TiCo2As (Fm-3m), (110)-oriented surface by r²SCAN -> work function 4.33 eV
Fe2TaSi (Fm-3m), compare: mixture by RPBE against the same mixture relaxed again -> energy in RPBE above the mixture of its competing phases 61 meV per atom
TiRuO4 (P-42_1m) by r2SCAN+U -> density 5.59 g/cm³
BeWO3 (P2_1/c) by r²SCAN -> bulk modulus 260 GPa
Y5C3P (C2/m) by r²SCAN -> volume 20.0 Å³/atom
PNO5 (P-1) by r2SCAN+rVV10 (remark: the magnetic order is undecided) -> net moment 0.07 μB/atom
PmP2O6Br (P4_32_12) by r2SCAN+rVV10 (remark: 4f moments left out) -> net moment 0.00 μB/atom
TlFeTe2 (C2/c) by HSE06 -> calculated band gap 1.19 eV; vs observed: TlFeTe2 (phase not stated): band gap = 0.42 eV (electrical conductivity vs temperature)